DFT results

crystal & case & method & remark & net charge on the attacked In by Bader partitioning [e] & AIM charge on the departing oxygen atom [e] \\
\hline
glassy In$_2$O$_3$ & reaction In-O + H2S → In-SH + H-O of one molecule with one In-O bond, one In–O bond, d = 2.12 Å, picked to give a low TS energy, attacked In with CN(O) = 6, leaving O with CN(In) = 3, angles to the bond 93° and 102°, before the molecule approaches & r2SCAN+rVV10 & a learned potential made the glass & 1.92 & -1.25 \\